Calculated properties

formula; space group; system; theory; remark; result; experimental value
PtPd2NiSi4; Pm; at 1.5 GPa; PET-MAD-S 1.6 (machine-learned potential); -; V/N 14.0 A^3/atom; -
Cr3P; I-42m; -; PET-OMat-S (machine-learned potential); without LO-TO splitting; ω_max(Γ) 481 cm-1; -
AlSc3N4; Cmmm; -; PET-OMAD-S (machine-learned potential); -; lowest q = 0 optical phonon frequency ν_opt (minus sign if imaginary) 180.4 cm-1; -
AlAuO2; P4/mmm; -; DFT-r2SCAN; doubtful: it includes the strain energy of another functional's geometry; formation energy -1.21 eV/atom; -
ZnSiN2; P3m1; -; DFT-PBEsol; -; "hole effective mass mh* harmonically averaged over directions 0.635 m_e; VRH shear modulus G 94.42 GPa; aggregate Young's modulus Y (VRH) 242.2 GPa; C11 321.0 GPa; C12 127.2 GPa"; -
Li2CoNiO4; I-4m2; -; DFT-r2SCAN; -; "electronic density of states near the Fermi level (within about 0.4 eV) 0.275 states/eV per atom; spin polarization around the Fermi energy 0.53 %"; -
skippenite (Bi2Se2Te); -; -; DFT (LDA); -; formation energy -0.31 eV/atom; formation enthalpy -128 kJ/mol
CuPt; Pm-3m; 12 GPa; DFT-PBE; -; "electronic density of states near the Fermi level (within about 0.2 eV) 1.030 states/eV per atom; mean carrier speed at the Fermi energy 3.192 10⁵ m/s"; -